{"compound": "hexagonal RbAu5", "space_group": "P6/mmm", "method": "BEEF-vdW", "calculated energy band gap [eV]": 0.00}
{"compound": "rhombohedral AgZn2Ga", "space_group": "R3m", "method": "N12", "calculated energy band gap [eV]": 0.00}
{"compound": "rhombohedral CsYIn2Cl6", "space_group": "R3", "method": "HISS", "calculated energy band gap [eV]": 4.70}
{"compound": "tetragonal SnSi2", "space_group": "I-4m2", "system": "-1% biaxial strain parallel to (001)", "method": "B3LYP", "calculated energy band gap [eV]": 1.52}
{"compound": "rhombohedral MgTiF6 (magnesium fluorotitanate)", "space_group": "R-3", "method": "DFT (r2SCAN)", "calculated energy band gap [eV]": 5.19}
{"compound": "monoclinic ScAl2BN4", "space_group": "Pm", "method": "hybrid DFT (HSE06)", "calculated energy band gap [eV]": 4.39}
{"compound": "rhombohedral In2Te", "space_group": "R-3m", "system": "6 GPa", "method": "HISS+SOC", "calculated energy band gap [eV]": 0.00}
{"compound": "trigonal Na2PbSe2", "space_group": "P-3m1", "method": "r²SCANh", "calculated energy band gap [eV]": 2.22}
{"compound": "2H-tungsten(IV) selenide", "system": "+1% axial strain in the [11-20] direction", "method": "rev-vdW-DF2", "calculated energy band gap [eV]": 0.95, "measured": "unstrained WSe2 (P63/mmc): band gap 1.2 eV (indirect)"}
{"compound": "rock-salt barium monotelluride", "method": "GW (G0W0 from r²SCAN)", "calculated energy band gap [eV]": 2.79}
{"compound": "orthorhombic CsO2Cl", "space_group": "Cmcm", "method": "DFT-LDA", "calculated energy band gap [eV]": 1.89}
{"compound": "hexagonal ZrSiC2", "space_group": "P63mc", "system": "-0.75% biaxial strain parallel to (0001)", "method": "hybrid DFT (HSE06)", "calculated energy band gap [eV]": 1.52}
{"compound": "orthorhombic dicadmium stannate", "system": "sheared by +3.6% between the [001] and [010] axes", "method": "B1WC", "calculated energy band gap [eV]": 1.88}
{"compound": "orthorhombic ScGe (scandium monogermanide)", "space_group": "Cmcm", "system": "+1.6% biaxial strain parallel to (001)", "method": "hybrid DFT (HSE06)", "calculated energy band gap [eV]": 0.00}
{"compound": "orthorhombic Y3Lu3Al2O2", "space_group": "Fmmm", "method": "DFT (PBEsol)", "calculated energy band gap [eV]": 0.00}
{"compound": "orthorhombic Pt2B", "space_group": "Pnnm", "method": "hybrid DFT (HSE06)", "calculated energy band gap [eV]": 0.00}
{"compound": "cubic Sr3ZnO", "space_group": "Pm-3m", "method": "DFT (r2SCAN)", "calculated energy band gap [eV]": 0.00}
{"compound": "tetragonal ZrIn2Si", "space_group": "I4/mmm", "method": "SCAN+rVV10", "calculated energy band gap [eV]": 0.00}
{"compound": "triclinic LiF2", "space_group": "P-1", "method": "DFT (r2SCAN)", "calculated energy band gap [eV]": 3.30}
{"compound": "cubic ordered Al0.75Ga0.25Sb", "space_group": "P-43m", "method": "hybrid DFT (HSE06)", "calculated energy band gap [eV]": 1.14}
{"compound": "TaO2F", "space_group": "Imma", "method": "hybrid DFT (HSE06)", "calculated energy band gap [eV]": 4.09, "measured": "TaO2F (Pm-3m): optical gap 4.1 eV (powder, diffuse reflectance)"}
{"compound": "tetragonal YLuPAsO8", "space_group": "I-4m2", "method": "DFT (PBEsol)", "calculated energy band gap [eV]": 4.28}
{"compound": "triclinic Li2Ca2BrCl5", "space_group": "P1", "method": "DFT (PBEsol)", "calculated energy band gap [eV]": 5.32}
{"compound": "cubic PdAuSn", "space_group": "F-43m", "method": "hybrid DFT (HSE06)", "calculated energy band gap [eV]": 0.00}